DFT results

| Compound | Space group | System | Theory | Density of states within about 0.4 eV of the Fermi level [states/eV per atom] |
|---|---|---|---|---|
| ScZrTiAl | P4/nmm | neutral point defect Zr_{Ti}, periodic cell with 32 atoms | r2SCAN | 0.952 |
| niobium diselenide (NbSe2) | P6_3/mmc | point defect N_{Se} (site 1 of 2), doped with 12.5% nitrogen | HSE06+D3(BJ) | 0.400 |